DFT results

With DFT-PBE, we obtain for O6 Pb2 Ti1 Zr1 [Pmm2, #25] (under biaxial strain of -2.4% in the (010) plane) a maximum first-shell Ti–neighbour separation r_max of 2.007 Å and a lattice strain perpendicular to the (010) planes of 1.725 %.
With DFT (r2SCAN), we obtain for Si4 Ti3 Zr1 [Pm, #6] (under biaxial strain of -0.5% in the (001) plane) a maximum first-shell Ti–neighbour separation r_max of 2.853 Å and a lattice strain perpendicular to the (001) planes of 0.430 %.
With DFT-PBEsol, we obtain for Nb1 O8 Ti3 [Immm, #71] (under biaxial strain of -0.5% in the (001) plane) a maximum first-shell Ti–neighbour separation r_max of 1.992 Å and a lattice strain perpendicular to the (001) planes of 0.209 %.
With DFT-PBEsol, we obtain for Al2 O5 Ti1 [Cmc21, #36] (uniaxial strain ε = +1% along [010]) a maximum first-shell Ti–neighbour separation r_max of 2.159 Å and an avg. transverse strain ε_T of -0.248 %.